When Rb2Au12Sn7 (space group P-6, #174) is calculated with r²SCAN, the formation enthalpy is -0.1 eV atom⁻¹.